Calculated properties

We ran DD-PBE0 on HSE06 geometries on the magnesium-fluorine pair (Mg_Ga–F_N) in GaN (charge 0, spin 1/2, about C1 symmetry, nucleus: N with 4 Ga at 1.94 to 1.96 Å, 1.96 Å from the atom with the most spin) (remark: this charge is never the stable one) and found that its isotropic ¹⁴N hyperfine coupling a is 26.2 MHz, its axial ¹⁴N hyperfine coupling b (A∥ = a + 2b) is 2.88 MHz, its quadrupole coupling eQVzz/h of ¹⁴N is -0.09 MHz and its net spin on the atom (in its Voronoi cell) is 0.064 electrons.

When HfO₂ (polar orthorhombic Pca2₁) doped with Gd on 6.25% of the cation sublattice and charge-balanced by vacancies on 1.56% of O sites ((001)-oriented film at 0% biaxial strain, single Hf₃₀Gd₂O₆₃ special quasirandom structure) is calculated with DFT (LDA) (remark: not checked against measurements; 4f levels left out), the computed band gap (counting any defect levels) is 3.36 eV.